crystal  symmetry  case  theory  remark  result
apatite-type strontium fluorovanadate  -  O_F center  r2SCAN with HSE06 band edges  further charges may be stable  photoluminescence linewidth at room temperature for recombination of a conduction-band electron with the defect in charge state 0 0.65 eV
SmCoIn5  P4/mmm  (100) surface, ending in half a plane of In over SmCoIn2  r²SCAN  -  direction-averaged surface stress (tensile positive) 1.7 N/m
Ag(AsF6)2(001) surface  P-1, No. 2  outermost layer F, subsurface F and AsF  r2SCAN+rVV10  The electron affinity lies outside the usual range, so it may be wrong  work of cleavage 14.8 meV/Å^2; direction-averaged surface stress (tensile positive) 0.0 N/m
dibarium silicide (Ba2Si)  Pnma, No. 62  N_Si center, in the growth that favours it most  r2SCAN with HSE06 band edges  further charges may be stable  formation energy E_f of the defect with charge +1 for a Fermi level at the top of the valence band 1.12 eV; formation energy E_f of the defect with charge 0 for a Fermi level at the top of the valence band 1.42 eV
AlWO4(010) surface  Cmmm, No. 65  outermost layer O, subsurface AlWO2, from the bulk band edges  r2SCAN+U  -  electron affinity (EA) 4.5 eV
Hf2AsTe2  R-3m, No. 166  -  r2SCAN+rVV10  -  monolayer strain on release from the crystal 0.0 %; layer-to-layer distance in the crystal 9.91 Å; minimum interlayer atom–atom distance 3.98 Å
hafnium oxide (HfO2)  Pca21, No. 29  nearest-neighbor H_i–V_Hf pair  HSE06  the host may rearrange around v_Hf–H_i(+2); a lower state of v_Hf–H_i(+2) may be missing; the host may rearrange around v_Hf–H_i(+1)  charge-state transition level (2+/1+) referenced to the VBM 0.58 eV; charge-state transition level (2+/1+) under the CBM 5.51 eV
Ba2LaNbO6  C2/m, No. 12  Cr_Nb center  r2SCAN with HSE06 band edges  -  ZPL energy for electron capture by the 0 charge state 2.56 eV; reorganisation energy λ for electron capture by a centre of charge 0 0.84 eV; mean phonon energy ħω for electron capture at q = 0 75 meV; lower bound on the HR factor for electron capture at charge 0 11.2; classical energy barrier to non-radiative electron capture by the defect in charge state 0 0.87 eV; peak emission energy Eem for electron capture at charge 0 (if radiative) 1.72 eV
Pb3SnTe4  Pm-3m, No. 221  neutral V_Te center, site 3d at 0.5 0 0, Te-rich  r2SCAN+rVV10  -  variation of the total magnetic moment 0.0 μ_B
HZO (HfZrO4)  Pc, No. 7  nearest-neighbor W_Hf–Sr_Hf pair, an ordered alloy  HSE06  some electrons of Sr_Hf–W_Hf(-6) may be the host's own; Sr_Hf–W_Hf(-6) may not be converged  magnetic moment (q = -6) 0 μ_B
YPdPtSi2(112) surface  P4/nmm, No. 129  outermost layer PtSi, subsurface Y2Pd2Si2  r²SCAN  -  surface energy γ 1.4 J/m²
Zr2Ru3Sb2(10-11) surface  R3m, No. 160  outermost layer half a layer of Sb, subsurface Ru, Zr, Ru, Sb and Ru, from the bulk band edges  r²SCAN  -  electron affinity (EA) 3.2 eV
α-quartz silica  P3221, No. 154  nearest-neighbor Mg_Si–B_Si pair  HSE06  -  charge-state transition level (0/1−) referenced to the VBM 3.26 eV; charge-state transition level (0/1−) under the CBM 4.52 eV; charge-state transition level (1−/2−) referenced to the VBM 3.41 eV; charge-state transition level (1−/2−) under the CBM 4.37 eV
cinnabar (mercury sulfide)  P3221, No. 154  (10-12) surface, outermost layer S, subsurface Hg  r2SCAN+rVV10  -  surface energy γ 0.4 J/m²
Fe2P-type Pd2Ge  -  dilute B_Ge center  r²SCAN  with a chemical potential of -1.15 eV for the replaced atom  solution energy relative to the elemental solute 0.02 eV
CrP4  C2/c  (001) surface, ending in 2 P over Cr  r²SCAN  -  surface energy γ 0.6 J/m²